Relaxed structures from a DFT study of interstitial Mn in Ge4Se3S (P-1)

They can include metastable forms and reference structures, such as a clean host or a free molecule. Learned potentials proposed many of the starting structures, and made any amorphous part.

A periodic cell (Ge32MnS8Se24, net moment 3 μB), relaxed in HSE06:
65
Lattice="-11.7588 0.0165 -0.0215 3.5389 -2.9523 -10.8487 -3.7098 -11.5476 0.0072" pbc="T T T"
Ge -6.996 -7.618 -9.595
Ge -5.868 -13.477 -9.522
Ge -11.726 -13.417 -9.476
Ge -1.149 -7.612 -9.525
Ge -9.302 -10.552 -9.422
Ge -3.362 -10.531 -9.422
Ge -4.532 -4.756 -9.416
Ge 1.323 -4.75 -9.447
Se -5.883 -10.926 -9.321
Se -9.5 -8.001 -9.271
Se -8.371 -13.774 -9.152
Se -7.046 -5.12 -9.219
Se -1.192 -5.105 -9.156
Se -2.48 -13.787 -9.141
Se -0.027 -10.91 -9.127
Se -3.614 -8.009 -9.137
Se -6.53 -8.043 -7.068
S -9.952 -5.131 -7.069
S -8.723 -10.872 -7.037
S -2.991 -10.896 -7.044
Se -0.687 -7.962 -6.995
S -4.104 -5.101 -7.024
Se -7.615 -2.203 -6.97
Se -1.748 -2.187 -7.019
Ge -6.267 -10.621 -6.854
Ge -10.025 -7.457 -6.889
Ge -7.541 -4.75 -6.698
Ge -1.724 -4.722 -6.661
Ge -8.806 -13.329 -6.611
Ge -2.952 -13.292 -6.645
Ge -12.376 -10.504 -6.647
Ge -4.035 -7.491 -6.595
Mn -8.487 -8.857 -5.33
Ge -10.686 -9.802 -4.153
Ge -7.918 -6.481 -4.182
Ge -2.056 -6.943 -4.052
Ge -5.364 -3.972 -4.09
Ge 0.372 -3.913 -4.057
Ge -9.022 -1.094 -4.063
Ge -6.883 -12.582 -4.005
Ge -4.507 -9.669 -4.016
Se -11.29 -6.446 -3.854
Se -10.216 -12.263 -3.808
Se -4.351 -12.225 -3.799
S -7.192 -9.881 -3.768
Se -5.406 -6.504 -3.817
S -1.969 -9.31 -3.714
S -3.029 -3.604 -3.739
S -9.016 -3.491 -3.743
Se -10.709 -9.339 -1.692
Se -8.355 -6.422 -1.706
Se -2.458 -6.469 -1.576
Se -5.998 -3.585 -1.621
Se -11.882 -3.538 -1.607
Se -9.455 -0.61 -1.59
Se -4.766 -9.382 -1.492
Se -3.525 -0.794 -1.485
Ge -7.316 -9.772 -1.433
Ge -13.271 -9.609 -1.401
Ge -10.839 -6.823 -1.391
Ge -8.518 -3.89 -1.402
Ge -2.651 -3.92 -1.412
Ge -4.938 -6.855 -1.294
Ge -6.052 -1.065 -1.304
Ge -0.197 -1.012 -1.313

A periodic cell (Ge32MnS8Se24, charge -1, net moment 4 μB), relaxed in HSE06 with forces of up to 0.13 eV/Å left:
65
Lattice="-11.7588 0.0165 -0.0215 3.5389 -2.9523 -10.8487 -3.7098 -11.5476 0.0072" pbc="T T T"
Ge -7.026 -7.626 -9.652
Ge -5.902 -13.485 -9.567
Ge -1.174 -7.639 -9.572
Ge -11.753 -13.431 -9.505
Ge -9.334 -10.561 -9.456
Ge -3.416 -10.54 -9.475
Ge 1.303 -4.771 -9.474
Ge -4.559 -4.777 -9.445
Se -5.932 -10.936 -9.341
Se -9.53 -8.008 -9.319
Se -7.078 -5.118 -9.273
Se -8.406 -13.789 -9.194
Se -2.509 -13.803 -9.175
Se -0.06 -10.923 -9.153
Se -3.636 -8.019 -9.177
Se -1.216 -5.126 -9.193
S -8.754 -10.88 -7.058
S -3.051 -10.915 -7.085
Se -6.57 -8.067 -7.104
S -9.98 -5.142 -7.09
Se -1.789 -2.201 -7.057
Se -0.709 -7.983 -7.024
S -4.145 -5.112 -7.046
Se -7.652 -2.221 -6.997
Ge -10.041 -7.485 -6.915
Ge -6.299 -10.647 -6.843
Ge -2.998 -13.301 -6.671
Ge -7.572 -4.773 -6.742
Ge -1.76 -4.741 -6.696
Ge -0.68 -10.524 -6.63
Ge -4.087 -7.507 -6.602
Ge -5.133 -1.802 -6.641
Mn -8.47 -8.868 -5.391
Ge -10.681 -9.796 -4.225
Ge -7.939 -6.488 -4.243
Ge -4.622 -9.683 -4.066
Ge -2.082 -6.965 -4.109
Ge -5.404 -3.982 -4.144
Ge 0.346 -3.932 -4.111
Ge -9.051 -1.103 -4.118
Ge -6.921 -12.614 -4.045
Se -10.24 -12.282 -3.868
Se -4.396 -12.244 -3.855
Se -11.311 -6.459 -3.902
Se -5.415 -6.516 -3.894
S -7.216 -9.866 -3.791
S -1.995 -9.324 -3.784
S -3.066 -3.607 -3.79
S -9.048 -3.496 -3.792
Se -10.723 -9.37 -1.747
Se -8.371 -6.444 -1.729
Se -6.033 -3.598 -1.668
Se -2.501 -6.482 -1.618
Se -11.922 -3.55 -1.644
Se -9.484 -0.629 -1.64
Ge -13.287 -9.626 -1.48
Se -4.798 -9.39 -1.519
Se -3.569 -0.8 -1.514
Ge -7.34 -9.775 -1.429
Ge -10.846 -6.849 -1.415
Ge -8.55 -3.921 -1.436
Ge -2.69 -3.936 -1.447
Ge -0.229 -1.023 -1.358
Ge -4.987 -6.867 -1.342
Ge -6.099 -1.071 -1.344

A periodic cell (Ge32MnS8Se24, charge +3, net moment 4 μB), relaxed in DD-RSH-CAM with forces of up to 0.11 eV/Å left:
65
Lattice="-11.7588 0.0165 -0.0215 3.5389 -2.9523 -10.8487 -3.7098 -11.5476 0.0072" pbc="T T T"
Ge -4.85 -4.519 -10.516
Ge -5.93 -13.445 -9.563
Ge -11.793 -13.413 -9.477
Ge -3.47 -10.553 -9.533
Ge -1.048 -7.69 -9.548
Ge -6.891 -7.614 -9.528
Se -8.444 -13.81 -9.396
Ge -9.287 -10.587 -9.367
Se -7.025 -5.068 -9.366
Ge 1.42 -4.81 -9.402
Se -2.522 -13.828 -9.264
Se -6.001 -10.902 -9.27
Se -3.56 -8.028 -9.287
Se -1.103 -5.162 -9.272
Se -0.067 -10.901 -9.227
Se -9.403 -8.025 -9.23
Mn -5.672 -3.753 -7.448
S -3.028 -10.912 -7.149
S -3.858 -5.287 -7.051
Se -1.808 -2.225 -7.071
Se -0.673 -8.008 -7.027
Se -6.474 -7.889 -7.04
S -10.123 -5.157 -6.969
S -8.816 -10.727 -6.919
Se -7.729 -2.138 -6.924
Ge -3.011 -13.305 -6.789
Ge -0.667 -10.542 -6.761
Ge -3.935 -7.631 -6.751
Ge -6.397 -10.426 -6.746
Ge -9.919 -7.584 -6.713
Ge -1.579 -4.768 -6.739
Ge -8.049 -4.634 -5.982
Ge -8.847 -12.866 -5.941
Ge -8.964 -1.208 -4.501
Ge -10.223 -9.586 -4.169
Ge -2.01 -6.997 -4.175
Ge 0.318 -4.044 -4.189
Ge -4.349 -9.728 -4.138
Ge -7.815 -6.947 -4.117
Ge -5.288 -4.061 -4.138
Ge -3.022 -1.242 -4.09
Se -4.292 -12.315 -3.868
Se -10.191 -12.206 -3.874
S -8.963 -3.62 -3.932
S -1.964 -9.398 -3.803
S -7.82 -9.31 -3.814
Se -5.306 -6.561 -3.823
Se -11.252 -6.547 -3.844
S -2.949 -3.614 -3.782
Se -9.474 -0.662 -1.863
Se -10.745 -9.373 -1.677
Se -11.748 -3.635 -1.689
Se -5.858 -3.645 -1.696
Se -3.471 -0.69 -1.659
Se -4.849 -9.403 -1.623
Se -8.291 -6.497 -1.638
Se -2.397 -6.51 -1.645
Ge -13.279 -9.653 -1.451
Ge -8.356 -4.012 -1.454
Ge -7.37 -9.671 -1.409
Ge -2.497 -3.996 -1.366
Ge -4.884 -6.876 -1.283
Ge -10.831 -6.842 -1.32
Ge -5.904 -1.149 -1.315
Ge -0.182 -1.137 -1.329

A periodic cell (Ge32MnS8Se24, charge +2, net moment 5 μB), relaxed in DD-RSH-CAM:
65
Lattice="-11.7588 0.0165 -0.0215 3.5389 -2.9523 -10.8487 -3.7098 -11.5476 0.0072" pbc="T T T"
Ge -4.823 -4.525 -10.554
Ge -5.891 -13.436 -9.564
Ge -6.886 -7.623 -9.563
Ge -11.809 -13.397 -9.548
Ge -3.478 -10.516 -9.51
Ge -1.06 -7.668 -9.531
Se -8.399 -13.809 -9.408
Ge -9.294 -10.585 -9.406
Se -7.02 -5.08 -9.402
Ge 1.386 -4.809 -9.418
Se -2.53 -13.823 -9.242
Se -5.992 -10.888 -9.24
Se -0.075 -10.893 -9.215
Se -9.399 -8.028 -9.225
Se -3.563 -7.988 -9.231
Se -1.147 -5.141 -9.234
Mn -5.662 -3.79 -7.548
S -3.026 -10.904 -7.131
Se -6.483 -7.878 -7.051
Se -1.796 -2.209 -7.054
S -8.823 -10.748 -6.952
Se -0.655 -8.014 -7.014
S -10.097 -5.166 -6.984
Se -7.686 -2.159 -6.962
S -3.889 -5.254 -6.86
Ge -3.006 -13.29 -6.78
Ge -0.663 -10.539 -6.759
Ge -6.414 -10.411 -6.733
Ge -9.9 -7.592 -6.723
Ge -3.959 -7.626 -6.696
Ge -1.581 -4.743 -6.701
Ge -8.846 -12.896 -5.976
Ge -8.019 -4.655 -5.996
Ge -8.954 -1.226 -4.563
Ge -10.218 -9.613 -4.19
Ge -2.013 -6.986 -4.16
Ge -5.266 -4.082 -4.169
Ge 0.323 -4.05 -4.196
Ge -4.354 -9.731 -4.122
Ge -7.816 -6.969 -4.128
Ge -3.017 -1.237 -4.094
S -8.959 -3.624 -3.956
Se -4.284 -12.309 -3.85
Se -10.189 -12.22 -3.898
S -1.973 -9.383 -3.793
S -7.824 -9.334 -3.809
Se -5.314 -6.58 -3.792
Se -11.255 -6.543 -3.835
S -2.941 -3.61 -3.759
Se -9.468 -0.66 -1.886
Se -10.743 -9.376 -1.694
Se -8.307 -6.501 -1.653
Se -11.754 -3.636 -1.696
Se -5.872 -3.642 -1.713
Se -3.48 -0.693 -1.656
Se -4.855 -9.399 -1.605
Se -2.417 -6.503 -1.636
Ge -8.369 -4.01 -1.478
Ge -13.269 -9.663 -1.449
Ge -7.38 -9.68 -1.397
Ge -10.835 -6.849 -1.313
Ge -2.505 -3.991 -1.341
Ge -5.92 -1.151 -1.339
Ge -0.163 -1.143 -1.314
Ge -4.904 -6.869 -1.244

A periodic cell (Ge32MnS8Se24, charge +1, net moment 4 μB), relaxed in DD-RSH-CAM:
65
Lattice="-11.7588 0.0165 -0.0215 3.5389 -2.9523 -10.8487 -3.7098 -11.5476 0.0072" pbc="T T T"
Ge -11.769 -13.383 -9.683
Ge -5.885 -13.407 -9.575
Ge -1.098 -7.643 -9.612
Ge 1.228 -4.794 -9.586
Ge -3.486 -10.604 -9.549
Ge -9.305 -10.535 -9.454
Ge -6.998 -7.598 -9.478
Ge -4.53 -4.776 -9.457
Se -2.514 -13.785 -9.303
Se -3.599 -8.059 -9.259
Se -1.298 -5.111 -9.34
Se -8.349 -13.794 -9.185
Se -5.987 -10.878 -9.227
Se -0.08 -10.894 -9.239
Se -9.476 -8.008 -9.202
Se -7.078 -5.081 -9.171
S -10.419 -5.216 -7.245
S -8.824 -10.856 -7.062
S -3.012 -10.926 -7.139
Se -0.738 -8.031 -7.067
S -4.019 -5.137 -7.102
Se -1.711 -2.239 -7.06
Se -7.475 -2.139 -7.145
Se -6.557 -7.912 -6.985
Ge -3.015 -13.255 -6.881
Ge -1.554 -4.842 -6.805
Ge -8.713 -13.241 -6.664
Ge -0.617 -10.556 -6.748
Ge -6.459 -10.469 -6.712
Ge -10.01 -7.504 -6.717
Ge -4.043 -7.48 -6.65
Ge -6.928 -4.644 -6.693
Mn -9.313 -3.562 -5.961
Ge -10.242 -9.742 -4.121
Ge -4.336 -9.738 -4.121
Ge -7.937 -6.923 -4.142
Ge -2.023 -6.945 -4.109
Ge -5.449 -3.969 -4.106
Ge -3.104 -1.171 -4.139
Ge -12.775 -12.605 -4
Se -5.39 -6.51 -3.87
Ge 0.263 -3.911 -3.909
Se -10.215 -12.291 -3.811
Se -4.287 -12.291 -3.837
S -7.866 -9.335 -3.785
Se -11.282 -6.454 -3.792
S -3.074 -3.566 -3.764
S -1.97 -9.347 -3.741
S -9.102 -3.445 -3.565
Se -3.551 -0.681 -1.657
Se -10.762 -9.35 -1.627
Se -4.88 -9.36 -1.639
Se -8.311 -6.544 -1.589
Se -2.478 -6.434 -1.623
Se -5.903 -3.615 -1.58
Se -9.467 -0.616 -1.551
Se -11.925 -3.527 -1.504
Ge -7.409 -9.689 -1.407
Ge -13.286 -9.637 -1.377
Ge -2.694 -3.907 -1.36
Ge -10.825 -6.836 -1.286
Ge -4.961 -6.835 -1.345
Ge -6.049 -1.073 -1.312
Ge -0.225 -0.994 -1.312
Ge -8.252 -4.147 -0.78

A periodic cell (Ge32MnS8Se24, net moment 3 μB), relaxed in DD-RSH-CAM with forces of up to 0.12 eV/Å left:
65
Lattice="-11.7588 0.0165 -0.0215 3.5389 -2.9523 -10.8487 -3.7098 -11.5476 0.0072" pbc="T T T"
Ge -7.004 -7.614 -9.624
Ge -1.164 -7.602 -9.556
Ge -5.865 -13.485 -9.536
Ge -11.727 -13.417 -9.486
Ge 1.314 -4.731 -9.475
Ge -9.299 -10.553 -9.445
Ge -3.345 -10.529 -9.429
Ge -4.531 -4.765 -9.421
Se -5.869 -10.93 -9.333
Se -9.515 -7.993 -9.301
Se -8.371 -13.783 -9.152
Se -2.49 -13.768 -9.15
Se -7.051 -5.115 -9.224
Se -1.203 -5.093 -9.161
Se -0.021 -10.906 -9.128
Se -3.624 -8.005 -9.148
S -8.708 -10.893 -7.057
Se -6.521 -8.051 -7.088
S -9.98 -5.101 -7.09
S -2.986 -10.883 -7.033
Se -0.719 -7.945 -7.014
S -4.104 -5.1 -7.019
Se -7.619 -2.207 -6.964
Se -1.749 -2.178 -7.018
Ge -6.25 -10.634 -6.866
Ge -10.062 -7.421 -6.923
Ge -7.559 -4.751 -6.695
Ge -2.949 -13.283 -6.635
Ge -12.376 -10.492 -6.639
Ge -4.035 -7.493 -6.585
Ge -1.726 -4.719 -6.649
Ge -5.088 -1.79 -6.607
Mn -8.521 -8.86 -5.355
Ge -10.75 -9.855 -4.107
Ge -2.052 -6.945 -4.063
Ge -7.888 -6.434 -4.145
Ge -5.351 -3.966 -4.095
Ge 0.37 -3.921 -4.069
Ge -9.025 -1.099 -4.073
Ge -6.878 -12.567 -4.007
Ge -4.521 -9.673 -4.022
Se -11.28 -6.457 -3.861
Se -10.21 -12.291 -3.799
Se -4.339 -12.232 -3.8
Se -5.386 -6.502 -3.809
S -7.171 -9.895 -3.745
S -1.968 -9.309 -3.713
S -3.015 -3.597 -3.743
S -9.019 -3.504 -3.744
Se -10.717 -9.352 -1.655
Se -8.346 -6.416 -1.676
Se -2.444 -6.473 -1.577
Se -5.997 -3.592 -1.612
Se -11.875 -3.546 -1.608
Se -9.449 -0.611 -1.586
Se -4.743 -9.391 -1.484
Se -3.513 -0.808 -1.472
Ge -7.301 -9.782 -1.413
Ge -13.291 -9.606 -1.384
Ge -10.839 -6.82 -1.383
Ge -8.524 -3.877 -1.384
Ge -2.649 -3.92 -1.408
Ge -4.922 -6.862 -1.267
Ge -6.043 -1.073 -1.279
Ge -0.191 -1.018 -1.303

A periodic cell (Ge32MnS8Se24, charge -1, net moment 2 μB), relaxed in DD-RSH-CAM with forces of up to 0.11 eV/Å left:
65
Lattice="-11.7588 0.0165 -0.0215 3.5389 -2.9523 -10.8487 -3.7098 -11.5476 0.0072" pbc="T T T"
Ge -7.048 -7.619 -9.669
Ge -5.893 -13.494 -9.587
Ge -1.2 -7.63 -9.62
Ge -11.755 -13.429 -9.52
Ge -9.33 -10.557 -9.486
Ge -3.394 -10.541 -9.488
Ge -4.565 -4.78 -9.462
Ge 1.28 -4.748 -9.512
Se -5.915 -10.942 -9.359
Se -9.562 -7.989 -9.337
Se -7.092 -5.113 -9.274
Se -8.395 -13.794 -9.191
Se -2.523 -13.779 -9.187
Se -0.051 -10.918 -9.151
Se -3.657 -8.022 -9.2
Se -1.238 -5.115 -9.199
S -8.739 -10.901 -7.084
S -3.028 -10.894 -7.078
Se -6.552 -8.065 -7.13
Se -0.752 -7.965 -7.06
S -10.017 -5.111 -7.121
S -4.143 -5.11 -7.055
Se -1.795 -2.194 -7.056
Se -7.648 -2.227 -6.995
Ge -6.283 -10.664 -6.876
Ge -10.093 -7.442 -6.947
Ge -2.997 -13.293 -6.667
Ge -7.595 -4.772 -6.745
Ge -1.76 -4.745 -6.68
Ge -0.666 -10.516 -6.629
Ge -4.073 -7.504 -6.61
Ge -5.112 -1.807 -6.632
Mn -8.512 -8.857 -5.402
Ge -10.755 -9.847 -4.164
Ge -7.886 -6.422 -4.201
Ge -5.397 -3.989 -4.158
Ge -6.913 -12.602 -4.054
Ge -4.614 -9.688 -4.068
Ge -2.079 -6.973 -4.116
Ge 0.333 -3.937 -4.113
Ge -9.06 -1.115 -4.125
Se -4.378 -12.253 -3.854
Se -11.305 -6.471 -3.901
Se -5.383 -6.526 -3.874
Se -10.245 -12.3 -3.843
S -7.195 -9.892 -3.767
S -1.982 -9.334 -3.768
S -3.058 -3.604 -3.786
S -9.065 -3.518 -3.788
Se -10.734 -9.377 -1.696
Se -8.36 -6.444 -1.707
Se -6.027 -3.606 -1.661
Se -2.481 -6.48 -1.615
Se -11.913 -3.561 -1.633
Se -9.481 -0.626 -1.636
Se -4.766 -9.403 -1.511
Se -3.555 -0.821 -1.503
Ge -7.317 -9.796 -1.418
Ge -13.312 -9.618 -1.437
Ge -10.849 -6.844 -1.41
Ge -8.55 -3.909 -1.414
Ge -2.686 -3.931 -1.438
Ge -4.961 -6.874 -1.303
Ge -6.087 -1.081 -1.309
Ge -0.225 -1.032 -1.348

A periodic cell (Ge32MnS8Se24, charge -1, net moment 4 μB), relaxed in DD-RSH-CAM:
65
Lattice="-11.7588 0.0165 -0.0215 3.5389 -2.9523 -10.8487 -3.7098 -11.5476 0.0072" pbc="T T T"
Ge -7.046 -7.638 -9.7
Ge -5.905 -13.494 -9.561
Ge -1.201 -7.594 -9.61
Ge -11.754 -13.417 -9.515
Ge -9.338 -10.553 -9.485
Ge -3.384 -10.526 -9.479
Ge -4.586 -4.792 -9.468
Ge 1.277 -4.715 -9.502
Se -5.91 -10.934 -9.372
Se -9.545 -8.004 -9.372
Se -7.092 -5.14 -9.297
Se -8.413 -13.795 -9.19
Se -2.521 -13.748 -9.203
Se -0.058 -10.909 -9.161
Se -3.662 -8.001 -9.218
Se -1.249 -5.083 -9.213
S -8.743 -10.888 -7.081
S -3.03 -10.882 -7.08
Se -6.564 -8.053 -7.133
Se -0.791 -7.919 -7.057
S -10.025 -5.081 -7.116
S -4.129 -5.134 -7.052
Ge -10.106 -7.417 -6.957
Se -7.677 -2.184 -6.979
Se -1.787 -2.189 -7.041
Ge -6.291 -10.618 -6.897
Ge -2.978 -13.285 -6.672
Ge -7.592 -4.749 -6.693
Ge -1.761 -4.74 -6.692
Ge -0.667 -10.49 -6.639
Ge -4.061 -7.534 -6.629
Ge -5.14 -1.794 -6.644
Mn -8.564 -8.848 -5.314
Ge -7.968 -6.431 -4.231
Ge -12.76 -12.644 -4.108
Ge -10.787 -9.857 -4.138
Ge -4.602 -9.695 -4.072
Ge -2.061 -6.974 -4.116
Ge -5.404 -4.031 -4.117
Ge 0.368 -3.938 -4.125
Ge -6.89 -12.616 -4.043
Se -11.279 -6.481 -3.919
Se -10.234 -12.31 -3.832
Se -4.358 -12.258 -3.831
S -7.152 -9.974 -3.779
S -1.968 -9.327 -3.766
Se -5.441 -6.552 -3.841
S -3.048 -3.656 -3.777
S -9.028 -3.493 -3.778
Se -8.384 -6.426 -1.752
Se -10.746 -9.362 -1.691
Se -11.886 -3.582 -1.663
Se -2.456 -6.51 -1.626
Se -6.038 -3.622 -1.639
Se -9.473 -0.605 -1.622
Se -4.742 -9.431 -1.517
Se -3.533 -0.865 -1.504
Ge -7.306 -9.836 -1.446
Ge -13.326 -9.601 -1.436
Ge -10.859 -6.826 -1.427
Ge -2.662 -3.952 -1.449
Ge -8.574 -3.898 -1.407
Ge -4.939 -6.904 -1.305
Ge -6.069 -1.103 -1.314
Ge -0.202 -1.046 -1.323

A periodic cell (Ge32MnS8Se24, charge +2, net moment 5 μB), relaxed in HSE06:
65
Lattice="-11.7588 0.0165 -0.0215 3.5389 -2.9523 -10.8487 -3.7098 -11.5476 0.0072" pbc="T T T"
Ge 1.059 -4.537 -10.518
Ge -11.769 -13.42 -9.56
Ge -5.927 -13.408 -9.528
Ge -9.359 -10.511 -9.513
Ge -6.941 -7.65 -9.53
Ge -1.004 -7.629 -9.539
Se -2.518 -13.824 -9.381
Ge -3.417 -10.59 -9.388
Se -1.132 -5.086 -9.368
Ge -4.5 -4.801 -9.424
Se -8.405 -13.819 -9.249
Se -5.953 -10.889 -9.222
Se -0.114 -10.891 -9.229
Se -9.44 -7.987 -9.238
Se -3.514 -8.036 -9.213
Se -7.027 -5.123 -9.24
Mn 0.211 -3.786 -7.552
S -8.9 -10.887 -7.141
Se -7.668 -2.202 -7.065
Se -6.535 -8.016 -7.028
Se -0.612 -7.904 -7.042
S -4.209 -5.173 -6.98
Se -1.785 -2.185 -6.955
S -2.94 -10.766 -6.946
S -9.798 -5.218 -6.898
Ge -8.882 -13.276 -6.799
Ge -6.534 -10.535 -6.773
Ge -12.288 -10.415 -6.75
Ge -9.855 -7.594 -6.722
Ge -4.025 -7.601 -6.726
Ge -7.481 -4.73 -6.721
Ge -2.959 -12.921 -5.982
Ge -2.122 -4.668 -6.007
Ge -3.069 -1.239 -4.523
Ge -4.337 -9.624 -4.171
Ge -7.892 -6.976 -4.159
Ge -11.159 -4.065 -4.174
Ge -5.552 -4.04 -4.199
Ge -10.236 -9.722 -4.127
Ge -1.936 -6.974 -4.106
Ge -8.898 -1.231 -4.094
Se -10.167 -12.295 -3.86
Se -4.304 -12.234 -3.897
S -3.072 -3.636 -3.947
S -7.856 -9.376 -3.802
S -1.946 -9.341 -3.793
Se -11.194 -6.561 -3.804
Se -5.376 -6.545 -3.824
S -8.83 -3.607 -3.77
Se -3.584 -0.672 -1.864
Se -4.864 -9.387 -1.683
Se -11.753 -3.634 -1.721
Se -5.87 -3.645 -1.684
Se -9.365 -0.684 -1.665
Se -10.738 -9.389 -1.622
Se -8.301 -6.49 -1.647
Se -2.435 -6.507 -1.642
Ge -2.488 -4.019 -1.479
Ge -13.256 -9.675 -1.414
Ge -7.386 -9.674 -1.446
Ge -8.38 -3.98 -1.361
Ge -10.786 -6.862 -1.269
Ge -4.96 -6.862 -1.315
Ge -0.045 -1.161 -1.347
Ge -6.042 -1.137 -1.341

A periodic cell (Ge32MnS8Se24, charge +1, net moment 4 μB), relaxed in DD-RSH-CAM:
65
Lattice="-11.7588 0.0165 -0.0215 3.5389 -2.9523 -10.8487 -3.7098 -11.5476 0.0072" pbc="T T T"
Ge -6.975 -7.61 -9.68
Ge -11.769 -13.408 -9.628
Ge -9.442 -10.557 -9.596
Ge -1.087 -7.641 -9.573
Ge -5.912 -13.376 -9.465
Ge -4.506 -4.765 -9.452
Ge 1.312 -4.833 -9.547
Ge -3.446 -10.554 -9.447
Se -0.213 -10.894 -9.331
Se -9.473 -8.004 -9.324
Se -7.037 -5.103 -9.259
Se -8.391 -13.786 -9.198
Se -2.508 -13.834 -9.249
Se -5.992 -10.857 -9.169
Se -3.552 -8.024 -9.184
Se -1.188 -5.113 -9.221
S -9.331 -10.99 -7.23
S -9.98 -5.133 -7.152
S -2.928 -10.917 -7.094
Se -6.393 -7.919 -7.137
S -4.036 -5.099 -7.06
Se -7.708 -2.247 -7.088
Se -0.625 -8.017 -7.046
Se -1.765 -2.154 -6.982
Ge -9.977 -7.467 -6.898
Ge -12.225 -10.601 -6.82
Ge -7.586 -4.769 -6.769
Ge -8.927 -13.284 -6.713
Ge -2.961 -13.259 -6.65
Ge -5.837 -10.423 -6.685
Ge -3.916 -7.483 -6.663
Ge -1.672 -4.705 -6.712
Mn -8.217 -9.348 -5.948
Ge -4.364 -9.746 -4.09
Ge -2.02 -6.943 -4.132
Ge -11.296 -3.952 -4.14
Ge -5.444 -3.966 -4.121
Ge -3.142 -1.158 -4.146
Ge -8.986 -1.148 -4.13
Ge -7.98 -6.83 -3.993
Se -4.307 -12.288 -3.864
Ge -10.416 -9.672 -3.919
Se -11.251 -6.506 -3.858
Se -10.195 -12.228 -3.785
S -1.99 -9.336 -3.754
Se -5.419 -6.511 -3.808
S -8.931 -3.55 -3.76
S -3.066 -3.569 -3.786
S -8.024 -9.219 -3.554
Se -11.847 -3.573 -1.659
Se -4.821 -9.394 -1.565
Se -2.467 -6.462 -1.646
Se -5.973 -3.584 -1.626
Se -3.522 -0.772 -1.593
Se -9.446 -0.653 -1.638
Se -10.846 -9.303 -1.492
Se -8.383 -6.394 -1.533
Ge -13.371 -9.672 -1.374
Ge -8.495 -3.866 -1.374
Ge -2.617 -3.92 -1.406
Ge -4.966 -6.851 -1.302
Ge -10.901 -6.754 -1.325
Ge -6.033 -1.068 -1.284
Ge -0.171 -1.062 -1.346
Ge -7.173 -9.923 -0.784

A periodic cell (Ge32MnS8Se24, charge +1, atomic moments summing to 3.8 μB), relaxed in r2SCAN+rVV10:
65
Lattice="-11.7588 0.0165 -0.0215 3.5389 -2.9523 -10.8487 -3.7098 -11.5476 0.0072" pbc="T T T"
Ge -6.957 -7.615 -9.682
Ge -11.748 -13.416 -9.609
Ge -9.43 -10.552 -9.581
Ge -5.912 -13.348 -9.457
Ge -1.079 -7.657 -9.55
Ge 1.324 -4.841 -9.507
Ge -3.489 -10.547 -9.394
Se -9.465 -7.996 -9.361
Ge -4.508 -4.759 -9.436
Se -0.191 -10.907 -9.313
Se -7.033 -5.111 -9.26
Se -8.384 -13.775 -9.194
Se -2.492 -13.838 -9.232
Se -3.553 -8.016 -9.161
Se -1.176 -5.132 -9.209
Se -6.026 -10.843 -9.117
S -9.282 -10.94 -7.192
Se -6.429 -7.911 -7.113
S -9.948 -5.147 -7.13
Se -7.694 -2.248 -7.075
S -2.951 -10.897 -7.049
Se -0.594 -8.036 -7.033
S -4.034 -5.083 -7.043
Se -1.764 -2.173 -6.978
Ge -9.925 -7.51 -6.928
Ge -12.242 -10.596 -6.803
Ge -7.554 -4.77 -6.764
Ge -8.921 -13.272 -6.704
Ge -1.655 -4.713 -6.704
Ge -2.978 -13.25 -6.627
Ge -6.018 -10.389 -6.595
Ge -3.932 -7.463 -6.646
Mn -8.252 -9.302 -5.974
Ge -4.383 -9.748 -4.112
Ge -2.016 -6.944 -4.13
Ge -11.306 -3.954 -4.148
Ge -5.459 -3.959 -4.124
Ge -8.992 -1.153 -4.123
Ge -3.142 -1.147 -4.13
Ge -10.374 -9.694 -4.009
Ge -7.96 -6.854 -4.042
Se -4.314 -12.278 -3.863
Se -11.251 -6.498 -3.86
Se -10.195 -12.238 -3.812
S -1.994 -9.347 -3.779
Se -5.414 -6.502 -3.826
S -8.935 -3.564 -3.778
S -3.075 -3.561 -3.797
S -7.969 -9.256 -3.652
Se -2.49 -6.455 -1.653
Se -11.857 -3.571 -1.667
Se -4.832 -9.385 -1.584
Se -10.806 -9.316 -1.553
Se -8.382 -6.422 -1.57
Se -5.98 -3.583 -1.626
Se -3.542 -0.764 -1.591
Se -9.449 -0.65 -1.64
Ge -13.333 -9.665 -1.401
Ge -8.494 -3.891 -1.394
Ge -2.622 -3.915 -1.419
Ge -0.176 -1.06 -1.352
Ge -10.89 -6.782 -1.338
Ge -4.985 -6.849 -1.318
Ge -6.052 -1.063 -1.307
Ge -7.16 -9.928 -0.739
